First-principles data

Within DFT-PBEsol, VHf₂NbC₄ (C2/m) is found to have an elastic Debye temperature of 653.8 K.
Within DFT (r2SCAN), the (001) VSi₂O₆ surface (C2/c) (t_film = 7.5 Å) is found to have a mean distance to the nearest neighbour of 1.638 Å, a distance between the film's outermost nuclei of 7.896 Å and a shortest distance between two atoms of 1.566 Å.
the (110) Hf₂Nb₂Zn surface (I4/mmm) (t_film = 9.4 Å) was studied in DFT-PBEsol, where its work function equals 4.52 eV.
the (001) Ag₂Al surface (C2/c) (t_film = 11.5 Å) was studied in DFT (r2SCAN), where its work function equals 4.66 eV.
A Vac_Zn⁰ center in WPt₆Zn (P4/mmm) (32-atom supercell, elemental reference states) was studied in DFT-PBEsol, where its formation energy equals 1.90 eV.
FeCo6Pd (P3m1) was studied in EAM (force field), where its bulk modulus equals 174 GPa.
Within hybrid DFT (HSE06), the (100) surface of In3Ga2Sn2 (C2/m) (5.1 Å film) is found to have a work function of 4.14 eV.
A Hf_Sn⁰ center in Hf₆RhSn₂ (P-62m) (27-atom simulation cell) was studied in HISS, where its density of states within about 0.4 eV of the Fermi level equals 0.585 states/eV per atom.
FeCo₃ (I4/mmm) was studied in PET-OMat-S (machine-learned potential), where its lowest optical phonon at the zone centre (negative if imaginary) equals 142.7 cm⁻¹.
A Fe_Mg⁰ center in MgFeAlO₄ (Imma) (28-atom simulation cell) was studied in LC-ωPBE (remark: doubtful), where its computed widest gap near the Fermi level equals 6.712 eV.
Within r2SCAN+rVV10+SOC, a Mo_Zr center (site 1 of 4) in HfZr₄TiN₆ (P3m1) (substitution level 1/16) is found to have a density of states within about 0.4 eV of the Fermi level of 0.340 states/eV per atom.
the (11-20) In₄P₂AsSb surface (P3m1) (t_film = 6.4 Å) was studied in hybrid DFT (HSE06), where its computed band gap equals 1.49 eV.